Formula	System	Theory	Remark	Result
amorphous In-Ga-Zn oxide (In:Ga:Zn = 1:2:1)	O atom (bonded to 2 Ga and 1 Zn; 3.29 Å from the defect) at interstitial H (charge +1; as a hydroxyl; nearest metals Ga at 2.4 Å, Ga at 2.4 Å, Zn at 2.4 Å, Ga at 2.7 Å and Zn at 2.9 Å)	LAK on r²SCAN geometries	such values missed their lab check; a learned potential made the glass	¹⁷O quadrupolar coupling constant C_Q -5.13 MHz
amorphous indium-gallium oxide (1:5 In:Ga)	O atom (bonded to 3 Ga; 2.58 Å from the defect) at an O vacancy (charge +2; the missing O was bonded to 3 Ga; nearest metals Ga at 2.0 Å, Ga at 2.1 Å, Ga at 2.5 Å, In at 3.0 Å and Ga at 3.3 Å)	DFT (r2SCAN)	such values missed their lab check; a learned potential made the glass	¹⁷O quadrupolar coupling constant C_Q 7.07 MHz; quadrupolar asymmetry 0.41
a-InGaZnO4 (cooling rate 270 K/ps)	O atom (bonded to 1 In and 2 Ga at 1.86 to 2.07 Å), undefected host, quenched structure no. 8	HSE06 on r²SCAN geometries	such values missed their lab check; a learned potential made the glass	¹⁷O quadrupolar coupling constant C_Q 5.88 MHz
non-crystalline Ga2O3	O atom (bonded to 3 Ga at 1.82 to 2.05 Å), undefected host, quenched structure no. 4	DFT (r2SCAN)	such values missed their lab check; a learned potential made the glass	¹⁷O quadrupolar coupling constant C_Q 6.36 MHz; quadrupolar asymmetry 0.41
amorphous indium-gallium oxide (1:2 In:Ga)	O atom (bonded to 1 In and 2 Ga; 3.48 Å from the defect) at an O vacancy (charge 0; the missing O was bonded to 1 In and 3 Ga; nearest metals In at 1.8 Å, Ga at 1.9 Å, Ga at 2.3 Å, Ga at 2.3 Å and Ga at 3.2 Å)	LAK on r²SCAN geometries	such values missed their lab check; a learned potential made the glass	¹⁷O quadrupolar coupling constant C_Q 4.21 MHz
non-crystalline In–Ga–Zn oxide with [In]:[Ga]:[Zn] = 10:1:1	O atom (bonded to 3 In; 2.93 Å from the defect) at an O vacancy holding two H (charge +2; as one H on metal and a hydroxyl; the missing O was bonded to 3 In; nearest metals In at 1.8 Å, In at 2.3 Å, In at 2.3 Å, In at 3.2 Å and In at 3.6 Å)	LAK on r²SCAN geometries	such values missed their lab check; a learned potential made the glass	¹⁷O quadrupolar coupling constant C_Q 5.43 MHz
amorphous indium-zinc oxide (1:2 In:Zn)	O atom (bonded to 3 In and 1 Zn; 3.75 Å from the defect) at an O vacancy (charge +2; the missing O was bonded to 3 In and 1 Zn; nearest metals In at 2.3 Å, Zn at 2.5 Å, In at 2.7 Å, In at 3.2 Å and In at 3.3 Å)	HSE06 on r²SCAN geometries	such values missed their lab check; a learned potential made the glass	¹⁷O quadrupolar coupling constant C_Q 5.10 MHz
non-crystalline In–Ga–Zn oxide with [In]:[Ga]:[Zn] = 5:1:3	O atom (neighbours Ga at 1.82 Å (which has 4 O), In at 2.18 Å (6 O), In at 2.21 Å (6 O); 2.76 Å from the defect) at an O vacancy (charge 0; the missing O was bonded to 2 In and 1 Zn; nearest metals In at 1.4 Å, In at 2.1 Å, Zn at 2.2 Å, In at 3.2 Å and Zn at 3.3 Å)	HSE06 on r²SCAN geometries	such values missed their lab check; a learned potential made the glass	¹⁷O quadrupolar coupling constant C_Q 3.69 MHz; quadrupolar asymmetry 0.49
non-crystalline In–Ga–Zn oxide with [In]:[Ga]:[Zn] = 3:1:1	O atom (bonded to 1 In and 3 Zn at 1.94 to 2.12 Å), undefected host, quenched structure no. 3	HSE06 on r²SCAN geometries	such values missed their lab check; a learned potential made the glass	¹⁷O quadrupolar coupling constant C_Q 3.16 MHz
non-crystalline In–Ga–Zn oxide with [In]:[Ga]:[Zn] = 2:1:2	O atom (bonded to 3 Zn; 2.51 Å from the defect) at interstitial H (charge -1; as H on metal; nearest metals Zn at 1.5 Å, Zn at 1.9 Å, Zn at 2.3 Å, In at 2.7 Å and Zn at 3.3 Å)	HSE06 on r²SCAN geometries	such values missed their lab check; a learned potential made the glass; usually not the lowest form at this charge; includes a lasting rearrangement of the glass	¹⁷O quadrupolar coupling constant C_Q 3.73 MHz
non-crystalline In–Ga–Zn oxide with [In]:[Ga]:[Zn] = 2:3:1	O atom (bonded to 3 In and 1 Zn; 2.96 Å from the defect) at an O vacancy holding one H (charge +1; as H on metal; the missing O was bonded to 1 In and 2 Ga; nearest metals Ga at 2.0 Å, In at 2.0 Å, Ga at 2.4 Å, Ga at 3.5 Å and Zn at 3.5 Å)	HSE06 on r²SCAN geometries	such values missed their lab check; a learned potential made the glass	¹⁷O quadrupolar coupling constant C_Q 1.31 MHz
amorphous indium-gallium oxide (2:1 In:Ga)	O atom (bonded to 2 In and 2 Ga; 3.40 Å from the defect) at an O vacancy holding one H (charge +1; as H on metal; the missing O was bonded to 2 In and 1 Ga; nearest metals Ga at 1.9 Å, In at 2.0 Å, In at 2.1 Å, Ga at 3.4 Å and In at 3.6 Å)	HSE06 on r²SCAN geometries	such values missed their lab check; a learned potential made the glass	¹⁷O quadrupolar coupling constant C_Q -2.85 MHz
amorphous In2O3	O atom (bonded to 4 In; 3.16 Å from the defect) at an O vacancy holding one H (charge +1; as H on metal; the missing O was bonded to 4 In; nearest metals In at 2.2 Å, In at 2.2 Å, In at 2.4 Å, In at 2.6 Å and In at 3.6 Å)	LAK on r²SCAN geometries	such values missed their lab check; a learned potential made the glass; includes a lasting rearrangement of the glass	¹⁷O quadrupolar coupling constant C_Q -2.05 MHz
amorphous indium-zinc oxide (5:1 In:Zn)	O atom (bonded to 3 In and 1 Zn; 3.12 Å from the defect) at an O vacancy holding two H (charge +2; as one H on metal and a hydroxyl; the missing O was bonded to 4 In and 1 Zn; nearest metals Zn at 2.0 Å, In at 2.3 Å, In at 2.6 Å, In at 2.7 Å and In at 2.8 Å)	LAK on r²SCAN geometries	such values missed their lab check; a learned potential made the glass	¹⁷O quadrupolar coupling constant C_Q 1.61 MHz
non-crystalline In–Ga–Zn oxide with [In]:[Ga]:[Zn] = 1:1:4	O atom (bonded to 1 In, 1 Ga and 2 Zn; 3.76 Å from the defect) at an O vacancy (charge +2; the missing O was bonded to 1 Ga and 3 Zn; nearest metals Zn at 2.2 Å, Zn at 2.4 Å, Ga at 2.4 Å, Zn at 2.6 Å and Ga at 3.1 Å)	HSE06 on r²SCAN geometries	such values missed their lab check; a learned potential made the glass	¹⁷O quadrupolar coupling constant C_Q -2.27 MHz
amorphous In-Ga-Zn oxide (In:Ga:Zn = 2:2:1)	O atom (bonded to 2 In and 2 Ga at 1.89 to 2.36 Å), defect-free, quenched sample 2	r²SCAN with semicore states	such values missed their lab check; a learned potential made the glass; the sign means little, as η is near 1	¹⁷O quadrupolar coupling constant C_Q 2.96 MHz
non-crystalline In–Ga–Zn oxide with [In]:[Ga]:[Zn] = 1:3:6	O atom (bonded to 1 Ga and 3 Zn at 1.88 to 2.16 Å), undefected host, quenched structure no. 2	HSE06 on r²SCAN geometries	such values missed their lab check; a learned potential made the glass; the sign means little, as η is near 1	¹⁷O quadrupolar coupling constant C_Q -2.12 MHz
amorphous gallium-zinc oxide (5:1 Ga:Zn)	O atom (bonded to 2 Ga; 2.85 Å from the defect) at interstitial H (charge -1; as H on metal; nearest metals Ga at 1.5 Å, Ga at 2.0 Å, Ga at 3.2 Å, Zn at 3.3 Å and Ga at 3.6 Å)	DFT (r2SCAN)	such values missed their lab check; a learned potential made the glass; usually not the lowest form at this charge; includes a lasting rearrangement of the glass	¹⁷O quadrupolar coupling constant C_Q -5.10 MHz; quadrupolar asymmetry 0.79
amorphous indium-zinc oxide (1:3 In:Zn)	O atom (bonded to 3 In and 1 Zn; 3.86 Å from the defect) at an O vacancy holding two H (charge 0; as two H on metals; the missing O was bonded to 3 In and 1 Zn; nearest metals In at 2.1 Å, Zn at 2.1 Å, In at 2.2 Å, In at 2.6 Å and Zn at 2.9 Å)	LAK on r²SCAN geometries	such values missed their lab check; a learned potential made the glass	¹⁷O quadrupolar coupling constant C_Q -3.88 MHz
amorphous In-Ga-Zn oxide (In:Ga:Zn = 2:1:1)	O atom (bonded to 2 In and 1 Ga; 2.74 Å from the defect) at an O vacancy holding one H (charge -1; as H on metal; the missing O was bonded to 1 Ga and 2 Zn; nearest metals Zn at 1.6 Å, Ga at 1.6 Å, Zn at 2.2 Å, Zn at 2.6 Å and In at 3.3 Å)	DFT (r2SCAN)	such values missed their lab check; a learned potential made the glass; the structure isn't a minimum in HSE06; it may ionize in a larger cell; metals trap two of the electrons, and in HSE06 such forms are almost never as stable as charge +1	¹⁷O quadrupolar coupling constant C_Q 6.17 MHz; quadrupolar asymmetry 0.36
non-crystalline In–Ga–Zn oxide with [In]:[Ga]:[Zn] = 4:2:3	O atom (bonded to 2 In and 2 Ga; 3.80 Å from the defect) at an O vacancy (charge +2; the missing O was bonded to 4 In; nearest metals In at 2.3 Å, In at 2.3 Å, In at 2.6 Å, In at 2.6 Å and In at 3.3 Å)	HSE06 on r²SCAN geometries	such values missed their lab check; a learned potential made the glass	¹⁷O quadrupolar coupling constant C_Q -2.29 MHz